Simulation summary

According to DFT-r2SCAN, TlAgO2 (P63/mmc) has a magnetic moment of 0.00 μB per atom.